Simulation summary

| Crystal | Symmetry | System | Theory | Remark | Result |
|---|---|---|---|---|---|
| HfNbTi3C5 | I4mm | - | r2SCAN | - | density of states within about 0.4 eV of the Fermi level 0.210 states/eV per atom |
| 1T-HfTe2 | P-3m1 | Gd substituting for Hf, 1 in 9 | TASK | - | density of states within about 0.4 eV of the Fermi level 0.174 states/eV per atom; spin polarisation near the Fermi level -0.18 %; net spin moment of the cell 6.957 μB; largest spin moment on one atom 6.792 μB |
| ZrNbGa | I4/mmm | Zn atom occupying a Ga lattice site, 1 in 10 | r2SCAN | - | density of states within about 0.4 eV of the Fermi level 0.767 states/eV per atom |
| Pt$_{4}$Cu$_{3}$ | R3 | Pd atom occupying a Pt lattice site (site 1 of 2), 1 in 16 | r²SCAN+SOC | - | density of states within about 0.4 eV of the Fermi level 0.743 states/eV per atom |
| UOs$_{2}$ | P6$_{3}$/mmc | - | HSE06 | - | density of states within about 0.4 eV of the Fermi level 1.049 states/eV per atom |
| WTi$_{2}$Si$_{2}$C$_{5}$ | R3m | neutral W-on-Si antisite (site 1 of 2), 40-atom cell | PBEsol | doubtful: the average over energy may be far from the value at the Fermi level itself, and can even change the other way | density of states within about 0.4 eV of the Fermi level 0.314 states/eV per atom |
| Ti$_{4}$AuIn$_{3}$ | P4/mmm | Zn atom occupying an In lattice site (site 2 of 2), 1 in 12 | r²SCAN+SOC | - | density of states within about 0.4 eV of the Fermi level 0.877 states/eV per atom |
| NaInGe | F-43m | neutral Ge interstitial, 24-atom cell | MS-PBEl | - | density of states within about 0.4 eV of the Fermi level 0.213 states/eV per atom |
| Ag$_{2}$CuAl$_{2}$ | R3m | Ni atom occupying a Cu lattice site, 1 in 7 | HSEsol | - | density of states within about 0.4 eV of the Fermi level 0.261 states/eV per atom |
| Sc$_{2}$Pd$_{4}$ZnIn | R$\bar{3}$m | - | HSE06 | - | density of states within about 0.4 eV of the Fermi level 0.417 states/eV per atom |
| Mg$_{3}$Pt$_{2}$Au | P4/mmm | neutral vacant Pt site, 54-atom cell | HSE06 | - | density of states within about 0.4 eV of the Fermi level 0.215 states/eV per atom |
| hcp Ti | - | - | optB88-vdW | - | density of states within about 0.4 eV of the Fermi level 1.363 states/eV per atom |
| Mg$_{2}$ZrPt$_{9}$ | P4/mmm | - | HSE12s | - | density of states within about 0.4 eV of the Fermi level 0.564 states/eV per atom |
| HgSb2 | P-3m1 | Bi substituting for Sb, 16.7% Bi | HSE03 | - | density of states within about 0.4 eV of the Fermi level 0.313 states/eV per atom |
| Sr$_{5}$Zn$_{6}$ | C2/m | - | r2SCAN | - | density of states within about 0.4 eV of the Fermi level 0.782 states/eV per atom |
| SrMgIrO$_{6}$ | P312 | - | PBEsol | - | density of states within about 0.4 eV of the Fermi level 0.539 states/eV per atom |
| Sr$_{2}$Pd$_{4}$Zn$_{3}$In | P$\bar{4}$m2 | neutral vacant Sr site, 30-atom cell | HSE06 | - | density of states within about 0.4 eV of the Fermi level 0.302 states/eV per atom |
| Fe$_{3}$Pt$_{2}$Ni$_{3}$ | Pmmm | neutral vacant Fe site (site 1 of 3), 32-atom cell | PBEsol | - | density of states within about 0.4 eV of the Fermi level 0.889 states/eV per atom; spin polarisation near the Fermi level -34.68 %; net spin moment of the cell 41.87 μB; largest spin moment on one atom 2.976 μB |
| ZrTaMo$_{2}$S$_{8}$ | P$\bar{6}$m2 | - | HSE06 | - | density of states within about 0.4 eV of the Fermi level 0.205 states/eV per atom |
| CdO | Fm$\bar{3}$m | Lu atom occupying a Cd lattice site, 25% Lu | r2SCAN | - | density of states within about 0.4 eV of the Fermi level 0.100 states/eV per atom |
| La$_{7}$Ir$_{3}$ | P6$_{3}$mc | neutral Ir interstitial, 40-atom cell | r2SCAN | - | density of states within about 0.4 eV of the Fermi level 0.968 states/eV per atom |
| B2 NiAl | Pm-3m | Hf substituting for Al, 3.12% Hf | r²SCAN+rVV10+SOC | - | density of states within about 0.4 eV of the Fermi level 0.426 states/eV per atom |
| La$_{2}$PdCu$_{3}$Zn$_{4}$ | P$\bar{4}$m2 | Au atom occupying a Cu lattice site (5-fold site), 1 in 12 | SG4 | - | density of states within about 0.4 eV of the Fermi level 0.673 states/eV per atom |
| YB$_{4}$ | P4/mbm | Br atom occupying a B lattice site (site 2 of 3), 6.25% Br | TPSS | - | density of states within about 0.4 eV of the Fermi level 0.220 states/eV per atom |
| Sc$_{3}$Ir$_{2}$Cu | Cmmm | neutral He in an interstitial position, 24-atom cell | r2SCAN | - | density of states within about 0.4 eV of the Fermi level 0.437 states/eV per atom |
| Ti$_{3}$Pt$_{2}$PdZn$_{2}$Al | Amm2 | neutral vacant Pt site, 27-atom cell | r²SCAN+SOC | - | density of states within about 0.4 eV of the Fermi level 0.709 states/eV per atom |
| Pd$_{7}$SnP$_{2}$Te$_{2}$ | I4/mmm | As atom occupying a Te lattice site, 1 in 4 | LDA | doubtful: the average over energy may be far from the value at the Fermi level itself, and can even change the other way | density of states within about 0.4 eV of the Fermi level 0.386 states/eV per atom |
| Zr$_{2}$AuAl$_{2}$ | C2/m | - | optB88-vdW | - | density of states within about 0.4 eV of the Fermi level 0.649 states/eV per atom |
| A15 Mo3Al | Pm-3n | Bi substituting for Mo, 8.33% Bi | r2SCAN | - | density of states within about 0.4 eV of the Fermi level 0.620 states/eV per atom |
| ScTiCu$_{4}$Al$_{2}$ | P4/mmm | - | r2SCAN | - | density of states within about 0.4 eV of the Fermi level 0.298 states/eV per atom |
| 1T-PtSe$_{2}$ | - | Sc atom occupying a Pt lattice site, 1 in 9 | rev-vdW-DF2 | - | density of states within about 0.4 eV of the Fermi level 0.265 states/eV per atom |
| Sr$_{2}$Au | Pnnm | neutral vacant Sr site, 24-atom cell | PBEsol | - | density of states within about 0.4 eV of the Fermi level 0.593 states/eV per atom |